Computed values

[r2SCAN+rVV10] 6-atom Ir cluster on the Ir(111) surface, lowest total energy among the structures sampled, no cluster-surface reaction (remark: this method missed its lab check; the program warned about an electronic state): energy to detach one atom as an isolated adatom = 1.72 eV
[HSE06] wurtzite AlN [P63mc], Ge on N's site, net spin 2 μB at charge +3 and 3 μB at charge +2 (remark: one charge is never the lowest (negative U); a lower electronic state was found; such energies were too low in their lab check): vertical emission energy if radiative (electron capture at charge +3) = 2.03 eV, vertical photoionization energy (hole release from charge +3) = 3.57 eV
[PBEsol + a Boltzmann size-effect model] beta-LiPb [Pm-3m], (001) top surface, current in that plane and perpendicular to [100], single crystal with fully diffuse surfaces (remark: not checked against measurements; its bulk resistivity comes from a calculation that missed its lab check; the phonons aren't converged; the lattice has imaginary phonons at 295 K in one or more functionals): thin-film resistivity at 295 K (5 nm thick) = 16.8 μΩ cm, thin-film resistivity at 295 K (10 nm thick) = 14.7 μΩ cm, thin-film resistivity at 295 K (20 nm thick) = 13.6 μΩ cm
[optB88-vdW//rev-vdW-DF2] MoF6* + B* → MoF5* + BF* on Mo(110) predosed to 23.2 B per nm², 1.12 nm² surface supercell (remark: the same calculation in rev-vdW-DF2 missed its lab check on clean surfaces' barriers; only an estimate, as no saddle converged; the top lies below the separated reactants or products): activation barrier from the separately adsorbed reactants = -0.17 eV